DFT results

lanthanum yttrium sulfide (Pnma, No. 62)
functional: r²SCAN+rVV10
energy required to release solid S: 2.70 eV per atom
first-step mass loss due to S release: 2.5 %

sodium hafnium sulfide (Na₂HfS₃) (C2/m, No. 12)
functional: r²SCAN+rVV10
energy required to release solid S: 3.06 eV per atom
first-step mass loss due to S release: 10.0 %

thallium tin sulfide (Tl₂Sn₂S₅) (C2/c, No. 15)
functional: r²SCAN+rVV10
energy required to release solid S: 0.52 eV per atom
first-step mass loss due to S release: 3.0 %

copper thiogallate (Pmc2₁, No. 26)
functional: DFT (r2SCAN)
energy required to release solid S: 1.25 eV per atom
first-step mass loss due to S release: 21.7 %

cesium copper vanadium sulfide (CsCu₂VS₄) (Ama2, No. 40)
functional: r²SCAN+rVV10
energy required to release solid S: 1.12 eV per atom
first-step mass loss due to S release: 9.7 %

thallium zirconium sulfide (Tl₂ZrS₃) (P2₁/m, No. 11)
functional: rev-vdW-DF2
energy required to release solid S: 1.25 eV per atom
first-step mass loss due to S release: 5.4 %

yttrium actinium sulfide (YAcS₃) (Pnma, No. 62)
functional: r²SCAN+rVV10
remark: the crystal is unstable
energy required to release solid S: 2.81 eV per atom

KNbS2 (P-6m2)
functional: DFT (r2SCAN)
energy required to release solid S: 2.42 eV per atom
first-step mass loss due to S release: 4.1 %

sodium titanium sulfide (Na₂TiS₃) (C2/m, No. 12)
functional: rev-vdW-DF2
energy required to release solid S: 1.22 eV per atom
first-step mass loss due to S release: 5.6 %

Tl2SiS3 (P-1)
functional: rev-vdW-DF2
energy required to release solid S: 1.21 eV per atom
first-step mass loss due to S release: 6.0 %

Rb2CuVS4 (Fddd)
functional: r²SCAN+rVV10
energy required to release solid S: 1.31 eV per atom
first-step mass loss due to S release: 7.3 %